gas-phase conversion of MoO2F2 to MoO2(HCOO)F via protonolysis by HCOOH with release of HF by r2SCAN-D4//ωB97X-D3(BJ) (remark: the same calculation in ωB97M-V missed its lab check on transition metals' reaction enthalpies) -> ΔH_rxn at 298 K 18.3 kJ/mol
gas-phase silylation reaction SiH2Cl2 + SiH4 → SiH3SiHCl2 + H2 by CCSD(T)//ωB97X-D3(BJ) (remark: not checked against measurements) -> ΔH_rxn at 298 K 16.3 kJ/mol
gas-phase ligand exchange Nb((CH3)3CN)(N(CH3)2)3 + SiH2Cl2 → Nb((CH3)3CN)(N(CH3)2)2Cl + SiH2ClN(CH3)2 by PBE0-D3(BJ)//ωB97X-D3(BJ) (remark: not checked against measurements) -> ΔH_rxn at 298 K -78.9 kJ/mol
the gas-phase reaction Ti(tBu)(NMe2)3 → TiH(NMe2)3 + Me2C=CH2 by CCSD(T)//PBE0-D3(BJ) (remark: not checked against measurements) -> enthalpy of reaction at 298 K 95.7 kJ/mol
gas-phase reaction Sn(NMe2)4 + HF → SnF(NMe2)3 + HNMe2 by ωB97M-V//PBE0-D3(BJ) (remark: not checked against measurements) -> enthalpy of reaction at 298 K -65.3 kJ/mol, Gibbs energy change on reaction at 298 K and 1 bar -80 kJ/mol, Gibbs energy change on reaction at 500 K and 1 bar -91 kJ/mol, Gibbs energy change on reaction at 700 K and 1 bar -101 kJ/mol
the gas-phase protolysis GeH4 + HCl → GeH3Cl + H2 by r2SCAN-D4//ωB97X-D3(BJ) -> ΔH_rxn at 298 K -57.1 kJ/mol
gas-phase reaction AlH2(iPr) → AlH3 + propene by ωB97M-V//PBE0-D3(BJ) (remark: not checked against measurements) -> enthalpy of reaction at 298 K 99.2 kJ/mol, Gibbs energy change on reaction at 298 K and 1 bar 59 kJ/mol, Gibbs energy change on reaction at 500 K and 1 bar 30 kJ/mol, Gibbs energy change on reaction at 700 K and 1 bar 2 kJ/mol
gas-phase reaction Al(N(CH3)2)2I → Al(N(CH3)2)I + N(CH3)2 by ωB97M(2)//PBE0-D3(BJ) (remark: not checked against measurements) -> enthalpy of reaction at 298 K 378.3 kJ/mol
gas-phase reaction Hf(OtBu)4 + H2O → Hf(OH)(OtBu)3 + tBuOH by ωB97M-V//PBE0-D3(BJ) (remark: not checked against measurements) -> enthalpy of reaction at 298 K 14.0 kJ/mol, Gibbs energy change on reaction at 298 K and 1 bar 7 kJ/mol, Gibbs energy change on reaction at 500 K and 1 bar 0.0 kJ/mol, Gibbs energy change on reaction at 700 K and 1 bar -9 kJ/mol
gas-phase reaction Al(CH3)3 + Si(NH2)(OSiH3)3 → Al(CH3)2(NH2) + Si(CH3)(OSiH3)3, second reactant: a molecular model of an amino group on oxide; surface modeled: silicon oxynitride by PBE0-D3(BJ)//ωB97X-D3(BJ) (remark: not checked against measurements) -> ΔH_rxn at 298 K -39.7 kJ/mol
gas-phase reaction OCHNCO → NHCO + CO by RPBE//PBE0-D3(BJ) (remark: not checked against measurements) -> enthalpy of reaction at 298 K 10.3 kJ/mol
abstraction reaction RhH(CO)4 + OH → Rh(CO)4 + H2O in the gas phase by PW6B95-D3(BJ)//ωB97X-D3(BJ) (remark: the same calculation in ωB97M-V missed its lab check on transition metals' reaction enthalpies) -> ΔH_rxn at 298 K -213.6 kJ/mol